DFT results

Compound	Symmetry	System	Functional	Result
monoclinic Cu₂In	No. 15	(010)-plane biaxial strain: +1.2%	DFT-r2SCAN	lattice constant a 8.201 Å; lattice constant b 4.759 Å; lattice constant c 5.517 Å; density 8.957 g/cm³; mean distance to the nearest neighbour 2.651 Å; shortest distance from In to its first shell of neighbours 2.670 Å
rhombohedral ZnCd₄S₂Se₃	No. 160	-	DFT-HSE06	lattice constant a 4.197 Å; lattice constant c 51.91 Å; density 5.133 g/cm³; mean distance to the nearest neighbour 2.548 Å; shortest distance from Cd to its first shell of neighbours 2.538 Å; longest distance from Cd to its first shell of neighbours 2.651 Å
orthorhombic BaAsF	No. 63	(001)-plane biaxial strain: +2%	DFT-r2SCAN	lattice constant a 4.602 Å; lattice constant b 15.04 Å; lattice constant c 4.301 Å; density 5.158 g/cm³; mean distance to the nearest neighbour 2.600 Å; shortest distance from F to its first shell of neighbours 2.659 Å
orthorhombic RhGeO₄	No. 65	-	DFT-r2SCAN	lattice constant a 6.314 Å; lattice constant b 6.325 Å; lattice constant c 2.980 Å; density 6.685 g/cm³; mean distance to the nearest neighbour 1.903 Å; shortest distance from Rh to its first shell of neighbours 1.960 Å